{"compound": "Si", "system": "substitutional Ga impurity neighboring a substitutional Sn impurity, net spin 1 μB at charge 0 and 0 μB at charge -1", "method": "HISS", "remark": "the pair isn't bound at some charges; such values missed their lab check", "E_rel (q = 0, from the q = -1 geometry) [eV]": 0.15, "Huang–Rhys factor for lattice relaxation after the charge-state change -1 → 0, evaluated in charge state 0": 6.5, "effective vibrational quantum ħΩ at charge 0 along the generalized coordinate Q between charge states 0 and -1 [meV]": 23, "E_rel (q = -1, from the q = 0 geometry) [eV]": 0.19, "Huang–Rhys factor for lattice relaxation after the charge-state change 0 → -1, evaluated in charge state -1": 6.9, "effective vibrational quantum ħΩ at charge -1 along the generalized coordinate Q between charge states 0 and -1 [meV]": 28}